When a surface Al atom (bonded to F and 4 O, and to Cl of the adsorbate; 1.9 Å below the adsorbate-free surface's top heavy atom) beside intact adsorbed SiHCl3 on amorphous Al2O3 surface at a coverage of 7.2 F atoms per nm² (coverage 0.90 × 10¹⁴ cm⁻²) is calculated with r²SCAN+rVV10 (remark: one small patch, and a learned potential made the glass; the surface is metastable, as it has a lower form; at best metastable, as a reacted form is lower), the Al–F bond length is 1.81 Å, the shortest Al–O bond is 1.82 Å, the longest Al–O bond length is 1.98 Å and the distance from surface Al to the bonded Cl atom of the adsorbate is 2.59 Å.